{"compound": "In6Se7", "space_group": "No. 11", "method": "HSE06@PBE", "remark": "doubtful: the step to a band edge, which was taken from another method's bands, may not hold here", "calculated band gap [eV]": 0.55, "lab value": "band gap 0.34 eV (monoclinic, In6Te7 type, indirect)"}
{"compound": "PbSn4Te5", "space_group": "No. 139", "system": "uniaxial ε_[100] = +3%, ε_⊥ = 0", "method": "DFT-PBEsol", "calculated band gap [eV]": 0.00}